First-principles data

| Formula | Symmetry | Case | Theory | Result |
|---|---|---|---|---|
| CaYSeS | R3m, no. 160 | neutral yttrium self-interstitial, 28-atom cell | HSE | D(E) averaged from about 0.4 eV below to about 0.4 eV above EF 0.272 states/eV per atom |
| L12 VCo3 | - | - | MS-PBEl | D(E) averaged from about 0.4 eV below to about 0.4 eV above EF 0.678 states/eV per atom |
| MAX-phase Zr2InN | - | cadmium atom occupying an indium lattice site, 1 in 8 | GGA-PBEsol | D(E) averaged from about 0.4 eV below to about 0.4 eV above EF 0.398 states/eV per atom |
| Mg3Sc4Al | P4/mmm, no. 123 | - | GGA-PBEsol | D(E) averaged from about 0.4 eV below to about 0.4 eV above EF 0.935 states/eV per atom |
| Sr3PdSn3Bi2 | P31m | neutral Sr vacancy, 27-atom cell | r²SCAN | D(E) averaged from about 0.4 eV below to about 0.4 eV above EF 0.423 states/eV per atom |
| Hf3Ti7Ga3Sb3 | P-62m, no. 189 | neutral antimony-on-hafnium antisite defect, 32-atom cell | HLE17 | D(E) averaged from about 0.4 eV below to about 0.4 eV above EF 0.909 states/eV per atom |
| Pd2Au3AgIn3 | P-62m, no. 189 | neutral silver-on-indium antisite defect, 27-atom cell | HSE | D(E) averaged from about 0.4 eV below to about 0.4 eV above EF 0.281 states/eV per atom |
| Co6BPb2 | Fm-3m, no. 225 | - | r²SCAN | D(E) averaged from about 0.4 eV below to about 0.4 eV above EF 0.683 states/eV per atom; spin polarization ratio near the Fermi energy -54.86 %; largest atomic spin magnetic moment 1.686 μ_B |
| Zr4NiCu | I422 | - | GGA-PBEsol | D(E) averaged from about 0.4 eV below to about 0.4 eV above EF 1.147 states/eV per atom |
| ZnRu7Si8 | Fd-3m, no. 227 | far pair | TM | D(E) averaged from about 0.4 eV below to about 0.4 eV above EF 0.242 states/eV per atom |
| Ba2Ga3Sn5 | C222 | Sb substituting for Sn (site 1 of 4), 1 in 15 | HSEsol | D(E) averaged from about 0.4 eV below to about 0.4 eV above EF 0.334 states/eV per atom |
| ScTi3As2 | I4mm, no. 107 | neutral arsenic-on-titanium antisite defect (5-fold site), 30-atom cell | GGA-PBEsol | D(E) averaged from about 0.4 eV below to about 0.4 eV above EF 0.833 states/eV per atom |
| Hf2CSb | R-3m | Si substituting for Sb, 1 in 7 | optB88-vdW | D(E) averaged from about 0.4 eV below to about 0.4 eV above EF 0.531 states/eV per atom |
| W4C3 | I4/mmm, no. 139 | neutral tungsten vacancy (4-fold site), 35-atom cell | GGA-PBEsol | D(E) averaged from about 0.4 eV below to about 0.4 eV above EF 0.402 states/eV per atom |
| Ba2Mg3Si4 | P-1, no. 2 | strontium atom occupying a barium lattice site (14-fold site), 1 in 8 | HSE | D(E) averaged from about 0.4 eV below to about 0.4 eV above EF 0.211 states/eV per atom |
| NbMoPt2Al4 | Pmm2, no. 25 | neutral aluminum vacancy (site 4 of 4), 32-atom cell | GGA-PBEsol | D(E) averaged from about 0.4 eV below to about 0.4 eV above EF 0.704 states/eV per atom |
| WRuB4 | P-6m2, no. 187 | - | mBEEF | D(E) averaged from about 0.4 eV below to about 0.4 eV above EF 0.295 states/eV per atom |
| Mo2GaC MAX phase | P63/mmc | - | vdW-DF3-opt2 | D(E) averaged from about 0.4 eV below to about 0.4 eV above EF 0.597 states/eV per atom |
| In2AlN2P | Pm, no. 6 | arsenic atom occupying a phosphorus lattice site (next to 4 In), 1 in 4 | HSE | D(E) averaged from about 0.4 eV below to about 0.4 eV above EF 0.036 states/eV per atom |
| TiTaSi4 | F222, no. 22 | - | r²SCAN | D(E) averaged from about 0.4 eV below to about 0.4 eV above EF 0.260 states/eV per atom |
| Ca2Mg3La | P4/mmm, no. 123 | neutral magnesium-on-lanthanum antisite defect, 72-atom cell | MS-B86bl | D(E) averaged from about 0.4 eV below to about 0.4 eV above EF 0.885 states/eV per atom |
| Sc9Hf6AsN11 | Cm | - | HSE | D(E) averaged from about 0.4 eV below to about 0.4 eV above EF 0.271 states/eV per atom |
| Nb2W2Se7Te | P1, no. 1 | iodine atom occupying a selenium lattice site (site 3 of 7), 1 in 14 | mTASK | D(E) averaged from about 0.4 eV below to about 0.4 eV above EF 0.335 states/eV per atom |
| Ge7Si2C3 | Cm, no. 8 | neutral carbon vacancy (site 3 of 3), 36-atom cell | r²SCAN | D(E) averaged from about 0.4 eV below to about 0.4 eV above EF 0.119 states/eV per atom |
| PdAsS | P2_13, no. 198 | - | r2SCAN+SOC | D(E) averaged from about 0.4 eV below to about 0.4 eV above EF 0.426 states/eV per atom |
| ZrTaW2C4 | P21/m | - | r²SCAN | D(E) averaged from about 0.4 eV below to about 0.4 eV above EF 0.236 states/eV per atom |
| Co2FeSi | Fm-3m | Bi substituting for Fe, 25% Bi | DFT-LDA | D(E) averaged from about 0.4 eV below to about 0.4 eV above EF 1.069 states/eV per atom; spin polarization ratio near the Fermi energy -49.37 %; net μ_spin per cell 15.66 μ_B; largest atomic spin magnetic moment 2.628 μ_B |
| ordered YAs0.75Sb0.25 | Cmmm, no. 65 | tellurium atom occupying an antimony lattice site, 1 in 4 | r²SCAN | D(E) averaged from about 0.4 eV below to about 0.4 eV above EF 0.117 states/eV per atom |
| Fe3Co4Ge2 | P-3m1, no. 164 | indium atom occupying a germanium lattice site, 1 in 8 | r²SCAN | D(E) averaged from about 0.4 eV below to about 0.4 eV above EF 0.383 states/eV per atom; spin polarization ratio near the Fermi energy -21.79 %; net μ_spin per cell 58.98 μ_B; largest atomic spin magnetic moment 3.108 μ_B |
| Mg6Pd2AlGa | Pmm2 | - | HSE | D(E) averaged from about 0.4 eV below to about 0.4 eV above EF 0.311 states/eV per atom |
| Ti3Mo2C5 | C2/m, no. 12 | - | r2SCAN+SOC | D(E) averaged from about 0.4 eV below to about 0.4 eV above EF 0.363 states/eV per atom |
| HfMo3Se2Te6 | P3m1, no. 156 | chlorine atom occupying a tellurium lattice site (site 5 of 6), 1 in 24 | HSE | D(E) averaged from about 0.4 eV below to about 0.4 eV above EF 0.232 states/eV per atom |